Calculated properties

## the reaction SiOC(CH3)(CHC(CH3)(O))* → acac* + Si* on Si-terminated PtSi(011) (axes b < a < c), acac: acetylacetonate
RPBE//rev-vdW-DF2 results
remark: the barrier may be too low, as DFT didn't follow the whole path; a much lower path may exist
forward activation barrier from the adsorbed reactant: 1.37 eV

## Si(100)-(2×1) with 0.5 ML NH$_2$ and 0.5 ML H (one of each on every dimer, NH$_2$ all on one side of the row), band of the symmetric C-H stretch of CH3 bonded to Si (3 modes per cell) at the reacting site after the step N-H* + SiMe3(NMe2) → N-SiMe3* + HNMe2, simulation cell of 1.2 nm²
PBEsol results
remark: not checked against measurements; the product may have lower forms
integrated IR absorption intensity per cell, polarised along the surface normal: 2.0 km/mol

## Ga-Zn-O in the amorphous phase (Ga:Zn at. ratio 1:1), Zn atom (neighbours O at 1.92, 1.94 and 2.04 Å; H at 1.84 Å; nearest metal Ga at 2.89 Å; 1.84 Å from the defect) at an O vacancy holding one H (charge 0; as H on metal; the missing O was bonded to 2 Ga and 2 Zn; nearest metals Ga at 1.6 Å, Ga at 1.7 Å, Zn at 2.1 Å, Zn at 2.4 Å and Zn at 2.9 Å)
HSE06 on r2SCAN geometries results
remark: not checked against measurements; a learned potential made the glass; the isotropic part lacks core polarization; this form is never the stable one in HSE06
isotropic value of the ⁶⁷Zn hyperfine A tensor: 37.2 MHz
⁶⁷Zn hyperfine principal value (smallest in magnitude): 33.7 MHz
principal ⁶⁷Zn HFCC (middle in magnitude): 34.5 MHz
principal value of A(⁶⁷Zn) with the largest magnitude: 43.2 MHz

## Pt [Fm$\bar{3}$m], free-standing 0.44 nm diameter [100] nanowire, 4 atoms/cell
PBEsol results
remark: this method missed its lab check on elements' work functions
electron work function: 5.05 eV

## amorphous 3:1:2 indium-gallium-zinc oxide, Ga atom (bonded to 4 O; 3.95 Å from the defect) at interstitial H (charge -1; as H on metal; nearest metals In at 1.7 Å, Ga at 2.9 Å, In at 3.0 Å, In at 3.4 Å and In at 3.4 Å)
HSE06 on r2SCAN geometries results
remark: such values missed their lab check; a learned potential made the glass; usually not the lowest form at this charge
gallium-71 quadrupolar coupling C_Q: -19.3 MHz

## Cu(CF3C(O)CC(CF3)O)(vtms) adsorbed on Cu(111), vtms: vinyltrimethylsilane, SiC5H12
RPBE//rev-vdW-DF2 results
remark: the same calculation in rev-vdW-DF2 missed its lab check; some starts fell apart, so it may be short-lived
formation energy (against Cu(s), CH4(g), SiH4(g), H2O(g), HF(g) and H2(g)): 16.84 eV

## CH$_3$CHOH adsorbed on Mo(110) with a precoverage of 1.8 CH$_2$CHCHCH$_2$ nm⁻², A = 1.12 nm²
rev-vdW-DF2 results
O–H bond length in the adsorbate: 0.98 Å

## HCl-mediated Ge–O bond scission in the GeO$_2$ model cluster GeF$_3$-OGe(OH)$_3$ in water, extra explicit H2O: 3, etchant: 1 mol/L, preassociated, mechanism: associative
LC-ωPBE-D3(BJ)/SMD//B3LYP-D4 results
remark: this method missed its lab check
ΔG$_{IM4}$ relative to the sum of the isolated reactants (adduct, T = 25 °C): -24.9 kJ/mol
Gibbs free energy of the fifth transition state (Ge–O bond cleavage) relative to the separated reactants at 25 °C: -13.2 kJ/mol
G$_{rel}$ of the product complex (25 °C, reference: infinitely separated reactants): -26.4 kJ/mol

## the aqueous oxidation of the Si-H bond of Si(SiH3)(OH)2-H (a cluster model of silicon) by H2O2, 3 further explicit waters, etchant at 1 mol/L, multistep oxidation
PBE0-D3(BJ)/SMD//B3LYP-D4 results
remark: this method missed its lab check; in ωB97M-V/SMD it lies below a neighboring minimum, so is no barrier from that side
Gibbs free energy of the first transition state (Si-O bond formation and H transfer) relative to the separated reactants at 25 °C: 60.9 kJ/mol

## ion-pair production in the gas phase (e + IrCl₃(OH) → IrCl₃⁺ + OH⁻ + e)
B2GP-PLYP-D3(BJ)//ωB97X-D3(BJ) results
remark: not checked against measurements; a ground state's spin is unsure
thermochemical onset at 0 K: 10.05 eV

## a single Mo adatom on Ru(0001) with In in a quarter of its top layer
r2SCAN+rVV10 results
remark: this method missed its lab check on metal adatoms; the slab's magnetism may be an artefact; the added element's arrangement is assumed
adatom binding energy relative to the free atom (negative = bound): -4.801 eV

## aqueous cleavage of the Al-O bond of Al(OH)2(H2O)-OSi(OH)3 (a cluster model of a silicate of Al) by acid hydrolysis with H3O⁺, reactants plus 3 explicit H2O, etchant conc. 1 M, hydrolysis route
PBE0-D3(BJ)/SMD//B3LYP-D4 results
remark: this method missed its lab check; the change with temperature is unreliable; the metal has fewer neighbors than in many solids, so may react far more easily than its film; the metal may hold too few waters; ωB97M-V's barriers on metals are below measured ones; forms with a further bridge, which can be much lower, were left out
log10 of the per-bond transition state theory rate in s⁻¹ at 80 °C in 1 M etchant: 7.7
log10 of the per-bond transition state theory rate in s⁻¹ at 160 °C in 1 M etchant: 7.2

## amorphous Ta2O5 with 4.7 OH per nm², reaction [C2H3O2]* + Ru(tmm)(CO)3 → [C2H3O2]Ru(tmm)(CO)2* + CO (Ru(tmm)(CO)3 = tricarbonyl(trimethylenemethane)ruthenium) at a full inhibitor layer of acetic acid (bound by AcOH + OH* → C2H3O2* + H2O; 3.9 per nm²), 1.27 nm² cell
optB88-vdW//r2SCAN+rVV10 results
remark: not checked against measurements; one patch of a glass that a learned potential made; the slab has a lower form
ΔE$_r$ for forming the adsorbed products from the non-interacting reactants: 0.21 eV
overall reaction energy, separated reactants to separated products: 0.59 eV

## the reaction HCOOH* → HCO* + OH* on Ir(111) precovered with 11.6 F per nm², 1.03 nm² cell
r2SCAN+rVV10//rev-vdW-DF2 results
remark: not checked against measurements
ΔE$_r$ (each adsorbed species calculated separately): 0.28 eV

## intermetallic PtAl [P2$_1$3]
r2SCAN results
remark: not checked against measurements
bulk ballistic G/A along [1$\bar{2}$1] (T = 300 K): 0.200 ×10¹⁵ S/m²

## the gas-phase dissociative electron attachment e⁻ + Zn(SiMe3)2 → Zn(SiMe3) + SiMe3⁻
PBE0-D3(BJ)//ωB97X-D3(BJ) results
remark: not checked against measurements
thermochemical onset at 0 K: 1.86 eV

## amorphous In-Ga-Zn oxide (In:Ga:Zn = 1:1:2), H atom (of a hydroxyl; nearest O at 0.966 and 2.76 Å; its O has Ga at 1.89 Å (which has 4 O), Zn at 2.16 Å (3 O), In at 2.50 Å (6 O)) at interstitial H (charge -1; as a hydroxyl; nearest metals Ga at 2.5 Å, Zn at 2.8 Å, In at 2.9 Å, Ga at 3.0 Å and Zn at 3.3 Å)
r2SCAN results
remark: such values missed their lab check, which had only other elements; a learned potential made the glass; metals trap two of the electrons, and in HSE06 such forms are almost never as stable as charge +1; includes a lasting rearrangement of the glass
²H quadrupolar coupling constant (C_Q): 0.300 MHz
quadrupolar asymmetry parameter η$_Q$: 0.05

## InGaZnO$_4$ (amorphous, quench rate = 270 K/ps), Zn atom (bonded to 4 O; 3.87 Å from the defect) at an O vacancy holding one H (charge +1; as H on metal; the missing O was bonded to 2 In and 2 Ga; nearest metals Ga at 1.9 Å, In at 2.2 Å, Ga at 2.6 Å, In at 2.8 Å and In at 3.5 Å)
HSE06 on r2SCAN geometries results
remark: such values missed their lab check; a learned potential made the glass
⁶⁷Zn quadrupolar coupling constant C_Q: 17.2 MHz

## gas-phase dissociative electron attachment e⁻ + Te(OMe) → Te⁻ + OCH3
CCSD(T)//ωB97X-D3(BJ) results
remark: not checked against measurements
thermochemical onset at 0 K: 0.27 eV

## wurtzite AlN [P6$_3$mc], arsenic substitutional on nitrogen
DD-RSH-CAM results
remark: a further charge may be stable; a charge may not be stable
lower limit of the stable charge states: -1 e

## dissociative electron attachment to gas-phase SiFBr yielding SiF⁻ + Br
B2GP-PLYP-D3(BJ)//ωB97X-D3(BJ) results
remark: not checked against measurements
thermochemical onset at 0 K: 3.10 eV

## 4H-SiC [P63mc], P on C's site next to interstitial H, 4H polytype, charge +1, spin 1/2, on the hexagonal site of C, about Cs symmetry, nucleus: C with 4 Si at 1.86 to 1.90 Å, 4.8 Å from the atom with the most spin
DD-PBE0 on HSE06 geometries results
remark: this charge is never the stable one
¹³C isotropic hyperfine parameter a$_{iso}$: 13.1 MHz
b(¹³C) (where A∥ = a + 2b): 2.75 MHz
integrated spin magnetization in the atom's Voronoi volume: 0.027 electrons

## Ru5 cluster adsorbed on monolayer MoSe$_2$, most stable structure located, not reacted with the substrate
PBEsol results
remark: the same calculation in r2SCAN+rVV10 missed its lab check; rests on an intact structure that is metastable against reacting with the surface
splitting energy into 3-atom + 2-atom adsorbed clusters: 3.60 eV

## silver antimonide Ag$_3$Sb [Pmmn], r²SCAN geometry, a < c < b setting
r2SCAN results
ballistic conductance per unit area across the (001) plane: 0.211 ×10¹⁵ S/m²
ballistic conductance per unit area across the (100) plane: 0.282 ×10¹⁵ S/m²
ballistic conductance per unit area across the (010) plane: 0.239 ×10¹⁵ S/m²
ballistic conductance per unit area across the (110) plane: 0.272 ×10¹⁵ S/m²
ballistic conductance per unit area across the (101) plane: 0.263 ×10¹⁵ S/m²
ballistic conductance per unit area across the (011) plane: 0.232 ×10¹⁵ S/m²